compound	space group	functional	lowest ω_opt(Γ) (< 0 if imaginary) [cm-1]
cadmium mercury zinc sulfide (CdHgZnS3)	#156	DFT-PBEsol	27.17